Calculated properties

Within r2SCAN+rVV10 with HSE06 band edges, CaMoO$_{4}$(001) deposited on MgIn$_{2}$S$_{4}$(100) is found to have a valence band offset (film relative to the substrate) of -2.76 eV and a conduction band offset (film relative to the substrate) of -0.666 eV.